{"compound": "YCu4Al8", "space_group": "I4/mmm", "system": "(100) surface, ending in YAl4 over Al", "method": "r2SCAN", "work function φ [eV]": 3.98}